DFT results

F-43m AlSb containing 2.7×10²⁰ cm⁻³ of O_Sb defects (1.56% of Sb sites), neutral dopant array, unrelaxed cell (undoped r2SCAN+rVV10 lattice), site symmetry 3m, SOC off / TASK on r2SCAN geometries (remark: not checked against measurements) / O contribution to the conduction band minimum: 0.3 % / CB edge exchange splitting (minority spin minus majority spin): 0.030 eV